First-principles data

MACE-MPA-0+D3(BJ) (machine-learned potential) gives Ga2SeS in P3m1 a formation energy of -0.7 eV/atom.